Simulation summary

1. elementary step *Zn(C<sub>2</sub>H<sub>5</sub>) + *MoO<sub>2</sub>F<sub>2</sub> → *Zn(C<sub>2</sub>H<sub>5</sub>)F + *MoO<sub>2</sub>F on the Mo(110) surface: RPBE//rev-vdW-DF2 (remark: only an estimate, as no saddle converged; the top lies below the separated reactants or products) activation energy E<sub>a</sub> (reference: reactants adsorbed separately) 0.65 eV
2. reaction HCOOH* + F* → HCOO* + HF* on the Ru(0001) surface: rev-vdW-DF2 (remark: this method missed its lab check; a lower minimum lies just before the saddle; the top lies below the separated reactants or products) activation energy E<sub>a</sub> (reference: reactants adsorbed separately) -0.11 eV